Calculated properties

r²SCAN predicts that hcp-Ru STGB (11-24)[1-100] with In solute (solute on the most highly compressed Ru site, 0.65 nm² of boundary per solute atom) (remark: this method missed its lab check) has a segregation energy from substitutional solution in bulk ruthenium (negative when the solute is bound) of -0.08 eV.
r2SCAN+rVV10 predicts that a gain peak (mostly the antisymmetric deformation of CH3 bonded to N; the higher in wavenumber of 2 such) in the infrared difference spectrum (after less before, reacting groups only, field normal to the surface, 20 cm-1 line width) of the step Hf(NMe2)4 → Hf(NMe2)3* + NMe2* on adsorbate-free Ir(111) (in-plane cell area of 1.0 nm²) (remark: such values missed their lab check in r2SCAN+rVV10; the product may have lower forms) has a ν̃_harm of 1484 cm^-1.
r²SCAN gives an extra Nb atom in amorphous Ta39Al14N47 (relaxed from the largest voids, mean over sites) (remark: not checked against measurements; a learned potential made the glass) a solution energy referenced to bulk Nb of 1.10 eV.
LAK with a full core hole on r2SCAN geometries gives an O atom (of a hydroxyl; neighbours Zn at 1.98 Å (which has 4 O), Zn at 2.07 Å (5 O), Zn at 2.40 Å (5 O); H at 0.977 Å; 0.98 Å from the defect) at interstitial H (charge +1; as a hydroxyl; nearest metals Zn at 2.4 Å, Zn at 2.5 Å, Zn at 2.6 Å, Zn at 2.8 Å and Zn at 2.8 Å) in amorphous Ga-Zn oxide (Ga:Zn = 1:5) (remark: such values missed their lab check; a learned potential made the glass) a ΔE$_{onset}$ (O K-edge XAS, relative to the same atom without the defect) of 1.64 eV and an O K-edge XANES centroid shift (same atom, with defect minus without) of 0.76 eV.
HSE06-D3(BJ)//r2SCAN+rVV10 predicts that the reaction O-Ge(OEt)3* + Se(SiMe3)2 → O-Ge(OEt)2(Se(SiMe3))* + SiMe3(OEt) (ligand swap with a co-reactant; following O-H* + Ge(OEt)4 → O-Ge(OEt)3* + EtOH; the grafted Ge is bonded to one O of the surface) on hydroxylated α-cristobalite SiO$_2$(101) (single silanols, 4.9 OH/nm²) (in-plane supercell area of 1.63 nm²) (remark: not checked against measurements) has an energy change on reactant adsorption (adsorbed minus separated) of -0.86 eV, a reaction energy from separated reactants to separated products of -0.63 eV, an E(separated products) − E(separated reactants) at the best site found of -0.88 eV, a reaction energy ΔE$_r$ before product desorption, referenced to the separated reactants of -1.11 eV and an energy of desorption of the volatile reaction product of 0.48 eV.
r²SCAN predicts that a Ga atom (bonded to 4 O at 1.79 to 1.92 Å) in amorphous indium gallium zinc oxide with an atomic ratio of In:Ga:Zn = 5:1:6 (defect-free quenched configuration #6) (remark: such values missed their lab check; a learned potential made the glass) has a ⁷¹Ga QCC (C_Q) of 19.2 MHz and an electric field gradient asymmetry parameter of 0.79.
HSE predicts that fluorine incorporated on the oxygen sublattice complexed with nitrogen incorporated on the oxygen sublattice in hafnium(IV) oxide (No. 29) (charge +1, spin 1/2, on the O site with 3 Hf at a mean 2.10 Å and the O site with 3 Hf at a mean 2.10 Å, about C1 symmetry, nucleus: N with 3 Hf at 2.10 to 2.20 Å, part of the defect and with the most spin) (remark: the electron may be partly the host's own) has a nitrogen-14 hyperfine interaction tensor eigenvalue closest to zero of -17.2 MHz, a nitrogen-14 hyperfine interaction tensor eigenvalue with the middle absolute value of -18.0 MHz, a largest-magnitude principal value of the ¹⁴N hyperfine tensor of 94.3 MHz and a core-polarization contribution to the ¹⁴N isotropic hyperfine coupling constant of -37.8 MHz.
DD-r2SCAN predicts that zinc incorporated on the aluminum sublattice complexed with the oxygen vacancy in α-aluminum(III) oxide (most favourable atomic arrangement for each defect charge) (remark: the supercell may bias an open shell's anisotropy; not checked against measurements) has a lowest eigenvalue of the elastic dipole tensor in charge state 0 (positive for lattice expansion) of 2.2 eV, a P$_2$ (q = 0), elastic dipole tensor eigenvalue with P$_1$ ≤ P$_2$ ≤ P$_3$ (positive for expansion) of 5.1 eV and an elastic dipole tensor, max. principal value (q = 0, > 0 for expansion) of 9.5 eV.
HSE predicts that C_O + H near the interface of amorphous SiO$_2$ on amorphous InGaZnO$_4$ (distance from interface 1 into the amorphous InGaZnO$_4$: 4.0 Å) (remark: one site in one model; includes a wider rearrangement of the stack; an unsure charge correction; the passivant doesn't stay bonded at the defect; not checked against measurements) has a ΔE$_{pass}$ relative to H$_2$ molecules, E$_F$ at mid-gap of a-InGaZnO$_4$ (negative = exothermic) of -1.94 eV.
PW6B95-D3(BJ)//ωB97X-D3(BJ) gives the gas-phase silylation Ta((CH3)3CN)(N(CH3)2)3 + SiH2Cl2 → Ta((CH3)3CN)(N(CH3)2)2(SiHCl2) + HN(CH3)2 (remark: not checked against measurements) an enthalpy change of the reaction at 298 K of 50.6 kJ mol⁻¹.
LAK on r2SCAN geometries predicts that a Zn atom (neighbours O at 1.92, 1.94 and 2.03 Å; H at 1.77 Å; nearest metal Zn at 2.73 Å; 1.77 Å from the defect) at an O vacancy holding one H (charge +1; as H on metal; the missing O was bonded to 1 In and 3 Zn; nearest metals Zn at 2.0 Å, In at 2.2 Å, Zn at 2.3 Å, In at 3.0 Å and Zn at 3.1 Å) in amorphous indium-zinc oxide (1:1 In:Zn) (remark: such values missed their lab check; a learned potential made the glass; includes a lasting rearrangement of the glass) has a ⁶⁷Zn quadrupole coupling constant (C_Q) of -13.6 MHz and an electric field gradient asymmetry parameter of 0.50.
ωB97M-V/SMD//B3LYP-D4 predicts that the first transition state in the aqueous cleavage of the Si-H bond of Si(OH)3-H by OH⁻ with N(CH3)4⁺ (3 further explicit waters, etchant at 1 mol/L, its parts already together, associative path; at this point: Si-O forms) has a Si-H WBO (bond to leaving group) of 0.82, an IAO atomic charge at the Si centre of 1.64 e, an IAO charge on the leaving H of -0.24 e and a WBI(Si–O, forming) of 0.20.